DFT results

Task: estimate the r2SCAN+rVV10 result for tin-doped tetragonal-phase ZrO$_2$ (P42/nmc), doping level 12.5% of cation sites (stress-free, one quasi-random Zr28Sn4O64 cell).
Answer: effective coordination number of Sn 5.5, mean bond length of Sn 2.055 Å, effective coordination number of Zr 6.4, mean bond length of Zr 2.142 Å, effective coordination number of O 3.1 and mean bond length of O 2.132 Å

Task: estimate the harmonic transition-state theory on RPBE//rev-vdW-DF2 result for the reaction Ru(Cp)* → Ru(cyclo[CCHCHCHCH])* + H* on Ru(0001).
Answer: log10 of the forward rate constant in s⁻¹ (200 °C) -0.1, log10 of the forward rate constant in s⁻¹ (300 °C) 2.0, log10 of the forward rate constant in s⁻¹ (400 °C) 3.5 and log10 of the backward rate constant in s⁻¹ (300 °C, per site at unit coverages) 6.9

Q: What does r2SCAN ΔSCF on r2SCAN+rVV10 geometries give for an O atom (in C6H21HfN3O4Ta; bonded to H and Ta; donating an H bond to O; one of 3 alike) of the adsorbed product of the step Ta-O-H* + Hf(NMe2)4 → Ta-O-Hf(NMe2)3* + HNMe2 (earlier: TaCl5 binds at O-H and loses Cl as HCl, then H2O replaces the grafted group's Cl with OH, releasing HCl (four times)) on low-cristobalite SiO$_2$ (101) facet terminated by single silanols at 4.9/nm² (coverage 0.61 per nm²) (remark: not checked against measurements; the product may have lower forms)?
A: The core-level O 1s binding-energy shift (relative to O bonded to 2 H in gaseous H2O) is -3.13 eV, the initial-state part of the O 1s shift (relative to O bonded to 2 H in gaseous H2O) is -0.06 eV and the final-state (screening) part of the O 1s shift (relative to O bonded to 2 H in gaseous H2O) is -3.07 eV.

Task: estimate the LAK on r2SCAN geometries result for an O atom (bonded to 1 In, 1 Ga and 1 Zn; 2.75 Å from the defect) at an O vacancy holding one H (charge -1; as H on metal; the missing O was bonded to 1 In, 1 Ga and 2 Zn; nearest metals Zn at 1.7 Å, Zn at 1.8 Å, Ga at 1.8 Å, In at 2.6 Å and Zn at 3.3 Å) in a-InGaZnO$_4$ cooled at a rate of 270 × 10¹² K/s (remark: such values missed their lab check; a learned potential made the glass; it may ionize in a larger cell; metals trap two of the electrons, and in HSE06 such forms are almost never as stable as charge +1; the sign means little, as η is near 1).
Answer: quadrupole coupling C_Q of ¹⁷O 3.82 MHz

Task: estimate the scalar-relativistic r2SCAN result for a pair of neutral K and La atoms in vacuum (lowest electronic state found, head-on collision, by centre-of-mass energy) (remark: not checked against measurements; r2SCAN's free La atom has a configuration that isn't the lowest in CCSD(T)).
Answer: distance of closest approach (at 1 eV) 2.454 Å, distance of closest approach (at 3 eV) 2.183 Å, distance of closest approach (at 10 eV) 1.841 Å, distance of closest approach (at 30 eV) 1.502 Å and distance of closest approach (at 100 eV) 1.153 Å

Q: What does r2SCAN+rVV10 give for the band of the umbrella of CH3 bonded to Si (2 modes per cell) at the reacting site after the step N-H* + SiMe3(NMe2) → N-SiMe2(NMe2)* + CH4 on β-Si3N4(0001) with 6.0 NH2 and 6.0 NH per nm² (1.5 nm² cell) (remark: not checked against measurements; the product may have lower forms)?
A: The infrared intensity (per cell, field normal to the surface) is 46 km/mol.

Q: What does ωB97M-V/SMD//B3LYP-D4 give for Nb-N bond breaking at the oxidized surface of niobium nitride (modeled by the cluster NbO(OH)₂-NHNbO(OH)₂) by an aqueous F⁻ etchant (extra explicit waters: 3, etchant: 1 M, path: new group binds to the metal first) (remark: this method missed its lab check; the vibrations don't confirm a saddle; includes the metal's uptake of water; the metal may hold too few waters; forms with a further bridge, which can be much lower, were left out)?
A: The electronic energy of the second transition state relative to the separated reactants (Nb-N breaks) is -133.4 kJ/mol.

Task: estimate the r2SCAN+rVV10 result for the reaction Mg* + Hdmae(g) → Mg(dmae)* + H* (on O) (dmae = 2-dimethylaminoethoxide) at a top Mg atom (originally bonded to 5 O) on clean MgO(100) surface (1.41 nm² cell) (remark: not checked against measurements).
Answer: reaction energy of the ligand's uptake -1.12 eV

Q: What does LAK + Landauer transport give for the C54 TiSi2(001) / about 10 Å of melt-quenched TiN / C54 TiSi2(001) junction (the lowest in energy of 3 small samples, listed from the bottom up, close-packed rows parallel, with a the shortest axis and c the longest) (remark: the same calculation in r2SCAN missed its lab check on sharp joins of pure metals; a learned potential made the glass)?
A: The specific resistance is 5.86 fΩ m², the mean electron reflection probability is 76.1 % and the Landauer conductance per area is 0.1297 ×10¹⁵ S/m².

Task: estimate the r2SCAN+rVV10//rev-vdW-DF2 result for SiI2OH adsorbed on Ru/Si-terminated CsCl-type RuSi(110) (remark: the same calculation in rev-vdW-DF2 missed its lab check).
Answer: formation energy (against H2O(g), SiH4(g), HI(g) and H2(g)) -4.58 eV

Q: What does scalar-relativistic ωB97M-V give for a pair of neutral Ca and Sr atoms in vacuum (lowest electronic state found, classical scattering by the repulsive part of the potential, by centre-of-mass energy) (remark: not checked against measurements)?
A: The momentum-transfer cross section (at 100 eV) is 4.49 Å², the momentum-transfer cross section (at 300 eV) is 2.58 Å², the momentum-transfer cross section (at 1000 eV) is 1.26 Å² and the momentum-transfer cross section (at 3000 eV) is 0.604 Å².

Task: estimate the harmonic transition-state theory on optB88-vdW//rev-vdW-DF2 result for the reaction cyclo[C(CH)CHCHCHCH]* + O* → cyclo[C(C)CHCHCHCH]* + OH* on Rh(111) (remark: the same calculation in rev-vdW-DF2 missed its lab check on barriers).
Answer: log10 of the forward rate constant in s⁻¹ (200 °C, per site at unit coverages) -0.6, log10 of the forward rate constant in s⁻¹ (300 °C, per site at unit coverages) 1.8, log10 of the forward rate constant in s⁻¹ (400 °C, per site at unit coverages) 3.6 and log10 of the backward rate constant in s⁻¹ (300 °C, per site at unit coverages) 4.3

Task: estimate the rev-vdW-DF2 result for Re_3 cluster on 1L-WSe$_2$ (unreacted with the surface) (remark: the same calculation in r2SCAN+rVV10 missed its lab check; rests on an intact structure that is metastable against reacting with the surface; the flat form may be barely stable, or a saddle).
Answer: energy of the heaped or upright form less the flat-lying form -1.12 eV

Task: estimate the r2SCAN+rVV10 result for the band of the scissor of NH2 bonded to Ga (mixed with the antisymmetric deformation of NH3 bonded to Ga; the 2nd highest in wavenumber of 4 such; 3 modes per cell) on GaN(0001) with a full mixed monolayer on the first-layer Ga atoms (75% NH$_2$, 25% NH$_3$) (1.0 nm² cell) (remark: the slab has an unscreened polarization field).
Answer: harmonic wavenumber of the band's lowest mode 1604 cm-1 and harmonic wavenumber of the band's highest mode 1614 cm-1

Task: estimate the r²SCAN result for an O atom (bonded to 3 Ga and 1 Zn; 2.52 Å from the defect) at an O vacancy holding one H (charge +1; as H on metal; the missing O was bonded to 3 Ga and 1 Zn; nearest metals Ga at 1.8 Å, Ga at 2.2 Å, Ga at 2.3 Å, Zn at 2.3 Å and Ga at 2.9 Å) in non-crystalline In–Ga–Zn oxide with [In]:[Ga]:[Zn] = 1:3:2 (remark: not checked against measurements; a learned potential made the glass; without the cell's charged background, about 0.2 eV higher per unit of positive charge; with the core hole its sign may differ).
Answer: initial-state O 1s binding-energy shift (relative to its element's mean in the defect-free film) 0.31 eV and initial-state O 1s binding-energy shift (relative to the same atom without the defect) 0.37 eV

Q: What does CCSD(T)//ωB97X-D3(BJ) give for the gas-phase dissociative ionization e⁻ + PtOBr → PtO + Br⁺ + 2 e⁻ (remark: not checked against measurements; some of this molecule's thresholds have a large triples correction; a ground state's spin is unsure)?
A: The thermochemical threshold energy at 0 K is 14.46 eV.

Task: estimate the r²SCAN result for monoclinic TaNi$_3$ (r2SCAN structure, axes a < b < c).
Answer: product ρλ of resistivity and mean free path (constant mean free path, from the conductivity's mean over directions) 20.9 ×10⁻¹⁶ Ω m²

Q: What does PBE0-D3(BJ)/SMD//B3LYP-D4 give for the aqueous cleavage of the Si-O bond of Si(OH)3-OAl(OH)3⁻ (a cluster model of a silicate of Al) by water (3 further explicit waters, in pure water, associative path) (remark: this method missed its lab check; the change with temperature is unreliable; the metal has fewer neighbors than in many solids, so may react far more easily than its film; the metal may hold too few waters; forms with a further bridge, which can be much lower, were left out)?
A: The log10 of the Eyring rate per bond in s⁻¹ (80 °C, in pure water) is -4.1 and the log10 of the Eyring rate per bond in s⁻¹ (160 °C, in pure water) is -2.9.

Q: What does PBEsol ΔSCF on r2SCAN+rVV10 geometries give for a surface Co atom (bonded to H and 7 Si; 0.6 Å below the adsorbate-free surface's top heavy atom) beside reacted SiH2(NHtBu)2 (split into C8H21N2Si (on Co and Si) and H (on Co and Si)) on CoSi$_2$(111) without adsorbates, its outer trilayer consisting of one Co plane between two Si planes (coverage 0.91 per nm²) (remark: its lab check passed, but had no case like this; other products may be lower)?
A: The core-level Co 2p3/2 binding-energy shift (relative to the substrate's own line) is -0.06 eV.

Task: estimate the rev-vdW-DF2 on r2SCAN+rVV10 geometries result for one Hf atom on suspended graphene bearing a triple-vacancy defect (remark: not checked against measurements; leaving the opening costs more).
Answer: barrier to pass through the sheet from where it lands 0.07 eV

Task: estimate the optB88-vdW//rev-vdW-DF2 result for O* + NH$_3$* → OH* + NH$_2$* on Si-terminated NbSi$_2$(10$\bar{1}$2) (remark: the same calculation in rev-vdW-DF2 missed its lab check; the surface itself rearranges; the barrier may be too low, as DFT didn't follow the whole path).
Answer: activation barrier from the separately adsorbed reactants 0.76 eV

Task: estimate the HSE06 on r2SCAN+rVV10 geometries result for a free-standing Hf$_{0.5}$Zr$_{0.5}$O$_2$ slab (parent phase: polar orthorhombic Pca21, orientation: (001), cation layers: 6) (polar axis c, Hf and Zr in alternate planes, with 3 H2O taken up on each face and 1 × (H⁺ taken off on the positive face and H⁺ added on the negative face) per 26 Å² cell) (remark: not checked against measurements; some molecules are loosely bound and turn easily; sensitive to the arrangement of H; the k-mesh can miss a band edge).
Answer: ionisation energy (polarization's positive face) 7.13 eV, ionisation energy (polarization's negative face) 6.07 eV, electron affinity (polarization's positive face) 1.71 eV, electron affinity (polarization's negative face) 0.65 eV and calculated band gap (counting any surface states) 5.42 eV

Task: estimate the r2SCAN+rVV10 result for BaSnO$_3$ perovskite ((111) film at -2% biaxial strain, space group R-3m) (remark: not checked against measurements).
Answer: share of O in the valence band edge 0.99, share of Sn in the conduction band edge 0.70 and share of O in the conduction band edge 0.30

Q: What does r2SCAN+rVV10 with PBEsol's Born charges and ε∞ give for Ga-substituted rutile TiO$_2$ (8-f.u. supercell, 2 Ga_Ti, 1 oxygen vacancy) (lowest arrangement found, (110) film clamped to the lattice of IrO2, space group P1, the ideal rutile cell's axes a ≤ b, single domain at 0 K and fixed strain) (remark: this method missed its lab check; for one orientation of the dopants; the cell is polar, so this may be a frozen ferroelectric's response; r2SCAN+rVV10 missed a lab check of how strain shifts anatase's soft mode; undoped rutile TiO2 comes out much too soft)?
A: The polarization induced by 1 MV/cm (normal to the film, in the softer sense) is 8.72 μC/cm² and the energy density stored at 1 MV/cm (normal to the film, in the softer sense) is 4.79 J/cm³.